SrCuAg (P-6m2) / DFT (r2SCAN) / phonon-limited in-plane resistivity ρab at 300 K: 7.061 uOhm cm / c-axis ρe-ph at 300 K: 14.82 uOhm cm / EPC constant λ: 0.223 / electron mean free path at 300 K: 18.54 nm
Zr4GaN2S (P-6m2, #187) / DFT (r2SCAN) / phonon-limited in-plane resistivity ρab at 300 K: 27.66 uOhm cm / c-axis ρe-ph at 300 K: 104.1 uOhm cm / EPC constant λ: 0.504 / electron mean free path at 300 K: 4.907 nm
Pt2CdZn (P4/mmm) / DFT-PBEsol / phonon-limited in-plane resistivity ρab at 300 K: 3.756 uOhm cm / c-axis ρe-ph at 300 K: 2.564 uOhm cm / EPC constant λ: 0.137 / electron mean free path at 300 K: 36.96 nm
SrMgZn (P4/nmm) / DFT (r2SCAN) / phonon-limited in-plane resistivity ρab at 300 K: 11.30 uOhm cm / c-axis ρe-ph at 300 K: 64.08 uOhm cm / EPC constant λ: 0.343 / electron mean free path at 300 K: 9.087 nm